Calculated properties

Crystal  System  Functional  Remark  Reaction energy (final less initial state) [eV]
a Si dangling bond (backed by three Si) near the interface of HfO2 on Si(001)  0.6 Å into the Si from interface 1, the upper (001) face of Si against HfO2, total charge 0, reaction: Si• + HCl → Si-Cl + H  r2SCAN+rVV10  one path at one site in one model; the bonds that change differ from those named; the released atom ends up bonded, not free; not checked against measurements  -1.40
a Ge dangling bond (backed by three O) near the interface of nitrided GeO2 on Ge(001)  5.1 Å into the amorphous GeO2 from interface 1, total charge 0, reaction: Ge• + HF → Ge-F + H  LC-ωPBE  one path at one site in one model; the released atom ends up bonded, not free; an end point may not be fully relaxed; the path dips below its end; not checked against measurements  -0.15